Q: What does r2SCAN meta-GGA give for the H interstitial in B2Ru3Th in P6/mmm?
A: The E_bind (single H interstitial) is -0.11 eV, the volume change on inserting one H atom is 3.2 Å^3 and the difference in total cell magnetic moment (with minus without one interstitial H atom) is 0.00 Bohr magnetons.

Q: What does r2SCAN meta-GGA give for the H interstitial in chalcopyrite BeCN2?
A: The E_bind (single H interstitial) is -2.41 eV, the volume change on inserting one H atom is 6.8 Å^3 and the difference in total cell magnetic moment (with minus without one interstitial H atom) is 0.99 Bohr magnetons.

Q: What does r2SCAN meta-GGA give for interstitial H in SrPd3 in Pm-3m?
A: The E_bind (single H interstitial) is 0.72 eV, the volume change on inserting one H atom is 3.4 Å^3 and the difference in total cell magnetic moment (with minus without one interstitial H atom) is 0.00 Bohr magnetons.

Q: What does GGA-PBE give for the H interstitial in L10 FeNi in P4/mmm?
A: The E_bind (single H interstitial) is -0.09 eV, the volume change on inserting one H atom is 2.0 Å^3, the difference in total cell magnetic moment (with minus without one interstitial H atom) is 0.01 Bohr magnetons and the loss of net moment upon insertion of a single hydrogen atom is -0.01 Bohr magnetons.